First-principles data

| crystal | system | theory | remark | core-level Ga 2p binding-energy shift (relative to its element's mean in the defect-free film) [eV] |
|---|---|---|---|---|
| amorphous InGaZnO4 | Ga atom (with a share of the trapped electrons; neighbours O at 1.84, 1.88 and 1.89 Å; nearest metal In at 2.63 Å; 2.2 Å from the defect) at an O vacancy holding one H (charge -1; as H on metal; the missing O was bonded to 1 In and 3 Ga; nearest metals Ga at 2.0 Å, Ga at 2.2 Å, Ga at 2.5 Å, In at 2.5 Å and In at 2.9 Å) | HSE06 ΔSCF on r2SCAN geometries | not checked against measurements; a learned potential made the glass; metals trap two of the electrons, and in HSE06 such forms are almost never as stable as charge +1; without the cell's charged background, about 0.2 eV higher per unit of positive charge | -0.30 |